First-principles data

N at an interstitial site in cubic cadmium sulfide (F-43m) was studied in DFT-HSE06, where its distance from the N atom to its nearest neighbour, S (charge +1) equals 1.57 Å and its distance from the N atom to its nearest neighbour, S (charge 0) equals 1.66 Å.

Within r2SCAN+rVV10, N at an interstitial site in molybdenite (molybdenum disulfide) (P6$_3$/mmc) is found to have a distance from the N atom to its nearest neighbour, S (charge 0) of 1.66 Å and a distance from the N atom to its nearest neighbour, S (charge -1) of 1.67 Å.

N on S's site in 1T-HfS2 (P-3m1) was studied in DD-RSH-CAM, where its distance from the N atom to its nearest neighbour, S (charge +1) equals 1.85 Å and its displacement of the N atom from the lattice site (charge +1) equals 1.39 Å.